DFT results

According to r2SCAN, Sc2Mg2Cd3Zn (No. 115) has an electron-phonon resistivity at 300 K of 11.9 micro-ohm cm.